First-principles data

first intermediate in the aqueous cleavage of the Ga-O bond of Ga(OH)2(H2O)-OSi(OH)3 (a cluster model of a silicate of Ga) by H2O2 (keeping its O-O bond), 3 further explicit waters, etchant at 1 mol/L, a path on which the metal first binds the new group; at this point: with the bond whole and a new group other than water on the metal
functional: B3LYP-D4/C-PCM
Ga(central)–O(leaving) bond length: 1.844 Å